Calculated properties

## Al$_6$AsP$_3$Sb$_2$ in P1
DFT (PBEsol) results
CBM effective mass: 0.32 mₑ

## Cu$_2$Ta$_2$Si$_2$AsP in P4mm, on the lattice of Zr2Cu2Si2AsP
hybrid DFT (HSE06) results
DOS within ~0.2 eV of E$_F$: 0.307 states/eV per atom

## Ni$_2$Rh$_3$ in C2/m
PET-OMat-S (machine-learned potential) results
Voigt–Reuss–Hill shear modulus: 106.5 GPa
Young's modulus E in the Hill approximation: 275.1 GPa
polycrystalline Poisson's ratio ν (Hill average): 0.292
polycrystalline longitudinal sound velocity: 5.727 km/s
polycrystalline shear wave velocity: 3.106 km/s
Debye temperature Θ$_D$ from the average sound velocity: 440.9 K

## orthorhombic lanthanum yttrium oxide in Pnma, -1.2% biaxial strain in the (001) plane
DFT (r2SCAN) results
calculated energy gap: 4.96 eV

## Ir$_3$Ru in Pmmm
r²SCAN+SOC results
DOS within ~0.2 eV of E$_F$: 0.920 states/eV per atom
mean carrier speed at the Fermi energy: 5.209 10⁵ m/s
E − E(I4/mmm): 8.84 meV per atom

## AlScN$_2$ in P4/mmm, +0.8% biaxial strain in the (001) plane
PET-MAD-S 1.6 (machine-learned potential) results
remark: without LO-TO splitting
ω$_{max}$(Γ): 654 cm-1

## Ca4Si2Se7S in Pm, +0.8% biaxial strain in the (100) plane
DFT (r2SCAN) results
calculated minimum direct band gap: 2.872 eV

## TaNb2Pt3Al6 in Cmmm
hybrid DFT (HSE06) results
DOS within ~0.4 eV of E$_F$: 0.354 states/eV per atom
max. Γ phonon freq. (computed cell): 345.2 cm-1

## AlIn$_3$Cd$_2$O$_8$ in R-3m
AM05 results
calculated minimum direct band gap: 1.256 eV

## SnPbIn$_2$Rb$_2$ in P4mm
hybrid DFT (HSE06) results
Voigt–Reuss–Hill shear modulus: 9.17 GPa
Young's modulus E in the Hill approximation: 23.36 GPa
elastic stiffness coefficient c$_{11}$: 36.50 GPa
elastic stiffness coefficient c$_{12}$: 20.33 GPa
elastic stiffness coefficient c$_{13}$: 8.16 GPa
elastic stiffness coefficient c$_{33}$: 20.86 GPa

## TiHf$_2$Se$_3$S$_3$ in P1
optB88-vdW results
remark: doubtful
CBM effective mass: 0.58 mₑ

## Ti2WIn in P4/mmm, +2% uniaxial strain along [110]
optB86b-vdW results
DOS within ~0.2 eV of E$_F$: 0.669 states/eV per atom
mean carrier speed at the Fermi energy: 3.264 10⁵ m/s
strain energy per atom: 4.055 meV per atom
uniaxial stress σ (positive in tension): 3.877 GPa

## tetrapalladium sulfide (Pd$_4$S) in P-42$_1$c, +2% uniaxial strain along [110]
SevenNet-l3i5 (machine-learned potential) results
V/N: 15.4 Å³/atom

## PbSi$_2$Ge$_3$ in Imm2
DFT (PBEsol) results
DOS within ~0.2 eV of E$_F$: 0.081 states/eV per atom
Voigt–Reuss–Hill shear modulus: 39.04 GPa
Young's modulus E in the Hill approximation: 97.14 GPa
polycrystalline Poisson's ratio ν (Hill average): 0.244
polycrystalline longitudinal sound velocity: 4.569 km/s
polycrystalline shear wave velocity: 2.658 km/s

## Pb4CdSTe4 in R-3m, +1.6% biaxial strain in the (0001) plane
DFT (PBEsol) results
strain energy per atom: 3.088 meV per atom
⟨σ$_∥$⟩ (tension positive): 1.003 GPa

## HgCd$_2$Be$_2$Se$_5$ in R3m
DFT (PBEsol) results
elastic stiffness coefficient c$_{33}$: 126.7 GPa
elastic stiffness coefficient c$_{44}$: 16.77 GPa
polycrystalline Poisson's ratio ν (Hill average): 0.346
polycrystalline longitudinal sound velocity: 3.745 km/s
polycrystalline shear wave velocity: 1.818 km/s
Debye temperature Θ$_D$ from the average sound velocity: 212.3 K